(100) germanium dioxide surface [P4₃2₁2, no. 96], 5.0 Å thick layer / hybrid DFT (HSE06) / ionization energy: 9.73 eV
(11-20) Co₂Ni₂Pt surface [R3m, no. 160], 3.9 Å thick layer / DFT (r2SCAN) / net magnetic moment: 1.22 μB/atom
In6P3SbAs2 [P31m], (10-10) surface, 19.2 Å film / DFT (PBEsol) / calculated band gap: 0.51 eV
Ba2PbZr2TiO9 [P3m1] / DFT (PBE) (remark: doubtful: the cell and its end members may not have kept one structure) / energy of mixing from Pb3Zr2TiO9 and Ba3Zr2TiO9 in the P3m1 structure: 4.698 meV/atom
TaMo [Cmmm], (100) surface, 8.0 Å film / DFT (PBEsol) / work function: 3.99 eV
(100) B₂CoFe surface [Pmn2₁, no. 31], 6.0 Å thick layer / DFT (PBE) / net magnetic moment: 0.32 μB/atom
As₃Ga₄In₃Sb₄ [Cm, no. 8], point defect In_As× (next to 4 Ga), 42-atom supercell / DFT (PBE) (remark: doubtful) / net spin moment of the cell: 0.351 μB / largest spin moment on one atom: 0.024 μB
As₂BeSn [R3m, no. 160] / DFT (PBE) / lowest optical phonon at the zone centre (negative if imaginary): 59.32 cm⁻¹
(001) Au₂Cu surface [C2/c, no. 15], 6.8 Å thick layer / DFT (PBEsol) / mean distance to the nearest neighbour: 2.700 Å / distance between the film's outermost nuclei: 4.646 Å / shortest distance between two atoms: 2.666 Å
RhCoAl2 [P4/mmm] / SevenNet-l3i5 (machine-learned potential) / bulk modulus: 195 GPa
AgBr₈In₂Rb [P-1, no. 2] / PBE+D3(BJ) (remark: doubtful: it includes the strain energy of another functional's geometry) / formation energy: -1.08 eV/atom
(0001) 4H-copper surface, 10.4 Å thick layer / MS2 (remark: doubtful: the k-mesh, or the interpolation on it, may be too coarse) / work function: 4.97 eV; vs expt.: Cu (fcc, Fm-3m): work function 4.65 eV (polycrystal, photoelectric)
Ge9Si25P2 [Cm], close pair / AM05 (remark: doubtful: it includes the strain energy of another functional's geometry) / interaction energy of the pair (negative for attraction): -0.033 eV
(010) BiZn surface [Pbca, no. 61], 12.2 Å thick layer / DFT (PBE) / surface energy: 0.20 J/m2
TaPbSe2 [P-6m2], (11-20) surface, 7.0 Å film / DFT (r2SCAN) / work function: 4.41 eV
NbO₈Si₂Y [I-4, no. 82], point defect In_Si (site 2 of 2), on 1 of 4 sublattice sites / hybrid DFT (HSE06) / calculated widest gap near the Fermi level: 3.075 eV / calculated gap between filled and empty levels: 0.000 eV / net spin moment of the cell: 1 μB / largest spin moment on one atom: 0.237 μB
ordered Ge₀.₁₂₅Si₀.₈₇₅ [P3m1, no. 156], point defect V_Si× (site 3 of 7), 32-atom supercell / hybrid DFT (HSE06) / calculated widest gap near the Fermi level: 1.088 eV / calculated gap between filled and empty levels: 1.088 eV
γ-MoC [P-6m2] / DFT (PBE) / density of states within about 0.4 eV of the Fermi level: 0.224 states/eV per atom
ordered Sn₁.₅Ge₁.₅H, nanosheet / PBEsol+D3 / work function: 4.32 eV
Mo₃N₄Ta [C2/m, no. 12] / DFT (PBEsol) / shortest distance between two atoms: 2.152 Å
zinc-blende cadmium sulfide [F-43m, no. 216] / DFT (PBE) / shear modulus (Hill average): 17.40 GPa / Young's modulus (Hill average): 47.12 GPa / elastic constant C11: 66.81 GPa / elastic constant C12: 47.45 GPa / elastic constant C44: 25.75 GPa / Poisson's ratio (Hill average): 0.354; vs expt.: CdS (P63mc): Young's modulus 45 GPa; CdS (hexagonal, P63mc): shear modulus 15 GPa (293 K, polycrystal average from single-crystal data), Poisson's ratio 0.38 (293 K, polycrystal average from single-crystal data)
(11-20) C₂HfSi surface [R3m, no. 160], 9.8 Å thick layer / DFT (PBEsol) / mean distance to the nearest neighbour: 1.927 Å / distance between the film's outermost nuclei: 8.561 Å / shortest distance between two atoms: 1.813 Å
1T-hafnium disulfide [P-3m1, no. 164], nanosheet, 3-layer stack / PBE0@PBE / calculated smallest direct gap: 3.619 eV
ordered Hf₀.₅Ti₀.₅S₂ [P-3m1, no. 164], point defect Ti_Hf×, 24-atom supercell / DFT-LDA / calculated gap between filled and empty levels: 0.022 eV
Sn3MgO4 [Amm2] / PBE+D3(BJ) / hole mass (harmonic mean over directions): 0.884 m_e
C₂CrTi [R-3m, no. 166] / DFT (PBE) (remark: doubtful; without LO-TO splitting) / highest zone-center phonon frequency: 716 cm-1
(001) C49 hafnium digermanide surface, 5.6 Å thick layer / DFT (PBEsol) / work function: 4.29 eV
AgAl₅ [C2/m, no. 12] / DFT (PBEsol) / volume: 16.5 Å³/atom
(110) tetragonal silicon disulfide surface [I-42d, no. 122], 13.4 Å thick layer / hybrid DFT (HSE06) / electron affinity: 3.99 eV
(100) orthorhombic Ag₃Sn surface, 4.8 Å thick layer / MACE-MPA-0 (machine-learned potential) / surface energy: 0.55 J/m2
AgPt [P4/mmm, no. 123] / DFT (PBEsol) / resistivity times mean free path, ρλ (along c): 15.07 10⁻¹⁶ Ω m²
CsFeSe₂ [Immm, no. 71], point defect V_Se× (2-fold site), 32-atom supercell, elemental reference states / DFT-LDA (remark: doubtful: it includes the strain energy of another functional's geometry) / formation energy: 2.32 eV